Computed values

Calculations on monoclinic gadolinium iodate (P2_1/c) with r²SCAN yield a mean Bader basin volume V_Bader of Gd of 14.1 Å3, a mean Bader basin volume V_Bader of I of 17.6 Å3 and a mean Bader basin volume V_Bader of O of 15.2 Å3.

Calculations on cubic ErNaCs2Cl6 (Fm-3m) with r²SCAN+rVV10 yield a mean Bader basin volume V_Bader of Cs of 38.1 Å3, a mean Bader basin volume V_Bader of Na of 8.6 Å3, a mean Bader basin volume V_Bader of Er of 13.8 Å3 and a mean Bader basin volume V_Bader of Cl of 33.0 Å3.

Calculations on Sc2MgHf2 (R-3m) with r²SCAN yield a mean Bader basin volume V_Bader of Sc of 17.8 Å3, a mean Bader basin volume V_Bader of Mg of 27.6 Å3 and a mean Bader basin volume V_Bader of Hf of 27.0 Å3.

Calculations on tetragonal Ti3Er2Si4 (P4_12_12) with r²SCAN yield a mean Bader basin volume V_Bader of Er of 15.6 Å3, a mean Bader basin volume V_Bader of Ti of 11.5 Å3 and a mean Bader basin volume V_Bader of Si of 23.1 Å3.

Calculations on tetragonal Sn4As2P (I-42m) with r²SCAN+rVV10 yield a mean Bader basin volume V_Bader of Sn of 26.1 Å3, a mean Bader basin volume V_Bader of As of 30.1 Å3 and a mean Bader basin volume V_Bader of P of 28.4 Å3.

Calculations on monoclinic Sb2Se (C2/m) with r²SCAN+rVV10 yield a mean Bader basin volume V_Bader of Sb of 27.7 Å3 and a mean Bader basin volume V_Bader of Se of 30.4 Å3.

Calculations on orthorhombic CdAs (Pbca) with r²SCAN yield a mean Bader basin volume V_Bader of Cd of 21.6 Å3 and a mean Bader basin volume V_Bader of As of 26.3 Å3.

Calculations on Zr5Cr (C2/m) with r²SCAN yield a mean Bader basin volume V_Bader of Zr of 21.9 Å3 and a mean Bader basin volume V_Bader of Cr of 22.9 Å3.

Calculations on hexagonal Sn3Ir2 (P6_3/mmc) with r²SCAN yield a mean Bader basin volume V_Bader of Ir of 23.1 Å3 and a mean Bader basin volume V_Bader of Sn of 19.0 Å3.

With r²SCAN+rVV10, we obtain for triclinic C18H14N4O6Zn (P-1) a mean Bader basin volume V_Bader of Zn of 9.2 Å3, a mean Bader basin volume V_Bader of C of 9.4 Å3, a mean Bader basin volume V_Bader of O of 16.6 Å3, a mean Bader basin volume V_Bader of N of 12.4 Å3 and a mean Bader basin volume V_Bader of H of 4.6 Å3.

Calculations on tetragonal VTlLi2Se4 (I-42m) with r²SCAN+rVV10 yield a mean Bader basin volume V_Bader of Li of 4.2 Å3, a mean Bader basin volume V_Bader of Tl of 29.6 Å3, a mean Bader basin volume V_Bader of V of 10.7 Å3 and a mean Bader basin volume V_Bader of Se of 37.6 Å3.

With r²SCAN, we obtain for tetragonal SnRh2Y (I4/mmm) a mean Bader basin volume V_Bader of Y of 13.2 Å3, a mean Bader basin volume V_Bader of Rh of 20.0 Å3 and a mean Bader basin volume V_Bader of Sn of 18.8 Å3.

Calculations on C13H14Br2Ti (C2/c) with r²SCAN+rVV10 yield a mean Bader basin volume V_Bader of Ti of 8.9 Å3, a mean Bader basin volume V_Bader of C of 10.0 Å3, a mean Bader basin volume V_Bader of H of 6.6 Å3 and a mean Bader basin volume V_Bader of Br of 39.2 Å3.

With r²SCAN, we obtain for hexagonal SnZnSm (P6_3/mmc) a mean Bader basin volume V_Bader of Sm of 20.5 Å3, a mean Bader basin volume V_Bader of Zn of 18.9 Å3 and a mean Bader basin volume V_Bader of Sn of 32.5 Å3.

Calculations on CuSbAsTe (R-3m) with r²SCAN+rVV10 yield a mean Bader basin volume V_Bader of Cu of 13.9 Å3, a mean Bader basin volume V_Bader of Sb of 29.0 Å3, a mean Bader basin volume V_Bader of As of 29.3 Å3 and a mean Bader basin volume V_Bader of Te of 31.4 Å3.

With r²SCAN, we obtain for MgSc2S3 (Pnma) a mean Bader basin volume V_Bader of Mg of 5.5 Å3, a mean Bader basin volume V_Bader of Sc of 10.9 Å3 and a mean Bader basin volume V_Bader of S of 26.3 Å3.

With r²SCAN+rVV10, we obtain for anti-PbCl2-type cesium selenide a mean Bader basin volume V_Bader of Cs of 39.9 Å3 and a mean Bader basin volume V_Bader of Se of 48.5 Å3.

Calculations on orthorhombic VNbAs (Pnma) with r²SCAN yield a mean Bader basin volume V_Bader of Nb of 15.3 Å3, a mean Bader basin volume V_Bader of V of 11.3 Å3 and a mean Bader basin volume V_Bader of As of 18.9 Å3.

Calculations on monoclinic Pt3Sr3Ge (C2/m) with r²SCAN yield a mean Bader basin volume V_Bader of Sr of 19.7 Å3, a mean Bader basin volume V_Bader of Pt of 32.5 Å3 and a mean Bader basin volume V_Bader of Ge of 18.1 Å3.

With r²SCAN, we obtain for orthorhombic Ga9Zn2Ba3 (Immm) a mean Bader basin volume V_Bader of Ba of 25.4 Å3, a mean Bader basin volume V_Bader of Zn of 20.2 Å3 and a mean Bader basin volume V_Bader of Ga of 22.4 Å3.

Calculations on hexagonal AuPt3LaB (P6/mmm) with r²SCAN yield a mean Bader basin volume V_Bader of La of 20.1 Å3, a mean Bader basin volume V_Bader of Pt of 18.9 Å3, a mean Bader basin volume V_Bader of Au of 20.0 Å3 and a mean Bader basin volume V_Bader of B of 6.2 Å3.

Calculations on Y4CoPd3 (P4/mmm) with r²SCAN yield a mean Bader basin volume V_Bader of Y of 15.6 Å3, a mean Bader basin volume V_Bader of Co of 24.1 Å3 and a mean Bader basin volume V_Bader of Pd of 27.1 Å3.

With r²SCAN+rVV10, we obtain for monoclinic C7H5CuN6S (P2_1/c) a mean Bader basin volume V_Bader of Cu of 13.3 Å3, a mean Bader basin volume V_Bader of C of 9.8 Å3, a mean Bader basin volume V_Bader of N of 13.9 Å3, a mean Bader basin volume V_Bader of H of 4.9 Å3 and a mean Bader basin volume V_Bader of S of 29.4 Å3.

Calculations on Ti4N3 (Cmmm) with r²SCAN yield a mean Bader basin volume V_Bader of Ti of 10.2 Å3 and a mean Bader basin volume V_Bader of N of 11.4 Å3.